Computed values

Re(0001) substrate with a pseudomorphic W coating
functional: DFT-PBEsol
remark: the same calculation in r2SCAN+rVV10 missed its lab check on wetting; a layer relaxed to another structure in this method
energy per atom to bury the first monolayer under the substrate's top layer: 0.21 eV

Mo(110) substrate with a pseudomorphic Co coating
functional: DFT-PBEsol
remark: the same calculation in r2SCAN+rVV10 missed its lab check on wetting; a layer relaxed to another structure in this method
energy per atom to bury the first monolayer under the substrate's top layer: 0.35 eV